First-principles data

With RPBE, we obtain for Re diffusion along the Σ5 (210)[001] symmetric tilt grain boundary in fcc Ir (remark: the same calculation in r2SCAN missed its lab check) an energy of the substitutional Re above the most stable state of Re there of 0.00 eV, an energy of the pair of substitutional Re and a vacancy on Ir sites above the most stable state of Re there of 1.10 eV and an energy of the Re interstitial or interstitialcy above the most stable state of Re there of 1.70 eV.
With r²SCAN, we obtain for wurtzite Al$_{0.67}$Sc$_{0.33}$N alloyed with Y at 8.33% of the cation sites (single-domain (0001) epitaxial film, 0% biaxial strain, alloy modeled by one Al$_{28}$Sc$_{16}$Y$_{4}$N$_{48}$ SQS) (remark: the same calculation in r2SCAN+rVV10 missed its lab check) a piezoelectric constant d33,f of a clamped film (along its normal) of 12.73 pm/V.
Calculations on the reaction [C2H2O2]H* + RuO4 → [C2H2O2]ORuO2(OH)* at a full inhibitor layer of acetic acid (bound by AcOH → C2H3O2* + ½ H2; 6.7 per nm²) on bare Cu(111) slab (1.48 nm² supercell, gas pressure 10 Pa) with transition-state theory on r2SCAN+rVV10 (remark: not checked against measurements; from a constrained structure, not a true saddle; the adsorbed precursor is ionized, so this holds only at about one per cell; with estimated vibrations) yield a Arrhenius activation energy of the reaction from the adsorbed state (250 °C) of 0.13 eV, a log10 of the prefactor of the reaction from the adsorbed state in s⁻¹ (250 °C) of 11.6, a log10 of the rate constant of the reaction from the adsorbed state in s⁻¹ (250 °C) of 10.3 and a log10 of the forward rate per site in s⁻¹, ignoring the reverse reaction (250 °C) of 4.3.
With r2SCAN+rVV10, we obtain for Ni-substituted m-phase Hf$_{0.5}$Zr$_{0.5}$O$_{2}$ (P21/c) with a Ni cation fraction of 9.38% and a compensating O-vacancy fraction of 4.69% (zero external stress, random alloy modelled by one Zr$_{15}$Hf$_{14}$Ni$_{3}$O$_{61}$ SQS) (remark: not checked against measurements) a Hill bulk modulus of 197 GPa and a Hill shear modulus of 86 GPa.
Calculations on the reaction CCHCHCHCCHO* + O* → CCCHCHCCHO* + OH* on the Mo(111) surface with harmonic transition-state theory on optB88-vdW//rev-vdW-DF2 (remark: the same calculation in rev-vdW-DF2 missed its lab check on barriers) yield a log10 of the forward rate constant in s⁻¹ (200 °C, per site at unit coverages) of 1.8, a log10 of the forward rate constant in s⁻¹ (300 °C, per site at unit coverages) of 3.8, a log10 of the forward rate constant in s⁻¹ (400 °C, per site at unit coverages) of 5.1 and a log10 of the backward rate constant in s⁻¹ (300 °C, per site at unit coverages) of 3.3.
With HSE06 ΔSCF on r2SCAN+rVV10 geometries, we obtain for a C atom (in C5H2F6O2; bonded to 2 C and O) of reacted hexafluoroacetylacetone (enol) (inserted into a surface Si-Si bond) on Si(100)-(2×1), with one OH and one H on each dimer, and every OH on the same side of the row (coverage 0.85 per nm²) (remark: its lab check passed, but had no case like this; other products may be lower; less sure, as electrons probably drifted into a level that the hole pulls down) a core-level C 1s binding energy (from the vacuum level of the adsorbate-free surface, calibrated to one measured line) of 291.42 eV.
Calculations on a substrate-free brookite-type TiO$_{2}$ film ((001) orientation, 6 cation layers) (Miller indices referred to a 9.2 × 5.4 × 5.1 Å cell, 3 H$_{2}$O adsorbed per 50 Å² surface cell on each side) with one-shot HSE06 on r2SCAN+rVV10 orbitals and geometries (remark: this method missed its lab check; sensitive to the arrangement of H; the k-mesh can miss a band edge) yield an ionisation energy (from the bulk band edge, mean of both faces) of 7.60 eV.
Calculations on the reaction MoCl5 → MoCl4* + Cl* at a full inhibitor layer of butanethiol (bound by BuSH + OH* → C4H9S* + H2O; 3.0 per nm²), less one molecule per cell, on hydroxylated monoclinic ZrO2(-111), with 4.5 bridging OH per nm² (1.33 nm² cell, gas at 10 Pa) with transition-state theory on r2SCAN+rVV10 (remark: not checked against measurements; from a constrained structure, not a true saddle; the product can fall back, so it assumes a further step that takes 1 s; the true top may be higher; with estimated vibrations) yield a log10 of the net rate per site in s⁻¹, ignoring competing reactions (250 °C) of -0.9, a log10 of the net rate per site in s⁻¹, ignoring competing reactions (400 °C) of -0.7 and a log10 of the net rate per site in s⁻¹, ignoring competing reactions (550 °C) of -1.2.